Ag solutes at the coherent Σ3 (112) twin, tilt axis [1-10], in bcc W, substitutional at W site, 2.71 solute atoms/nm²
functional: PBEsol + SOC + Landauer transport
remark: the same calculation in r2SCAN missed its lab check on pure metals' clean boundaries; may not be converged
ΔRA relative to the clean boundary: 0.31 fΩ m²
RA product: 1.50 fΩ m²
mean electron reflection probability: 54.0 %
Landauer–Büttiker conductance per unit area: 0.3599 ×10¹⁵ S/m²

fcc Ir Σ9 (221)[1-10] symmetrical tilt grain boundary containing Ta, substitutional at Ir site, 2.25 solute atoms/nm²
functional: r2SCAN + Landauer transport
remark: this method missed its lab check on pure metals' clean boundaries; may not be converged
ΔRA relative to the clean boundary: 0.142 fΩ m²
RA product: 0.776 fΩ m²
mean electron reflection probability: 60.3 %
Landauer–Büttiker conductance per unit area: 0.7769 ×10¹⁵ S/m²

Mg at the (10-13)[1-210] symmetric tilt grain boundary in hcp Ru, substitutional at Ru site, 4.5 solute atoms/nm²
functional: PBEsol + Landauer transport
remark: the same calculation in r2SCAN missed its lab check on pure metals' clean boundaries; may not be converged
ΔRA relative to the clean boundary: 0.347 fΩ m²
RA product: 0.667 fΩ m²
mean electron reflection probability: 53.8 %
Landauer–Büttiker conductance per unit area: 0.8064 ×10¹⁵ S/m²

Sc-doped Σ5 (001) twist grain boundary of fcc Cu, substitutional at Cu site, 3.13 solute atoms/nm²
functional: LAK + Landauer transport
remark: the same calculation in r2SCAN missed its lab check on pure metals' clean boundaries; may not be converged
ΔRA relative to the clean boundary: 0.233 fΩ m²
RA product: 0.389 fΩ m²
mean electron reflection probability: 30.0 %
Landauer–Büttiker conductance per unit area: 0.7716 ×10¹⁵ S/m²